Simulation summary

| formula | space group | method | heat of formation [eV/atom] |
|---|---|---|---|
| Ta3Re3Si2B | P-62m | r2SCAN | -0.61 |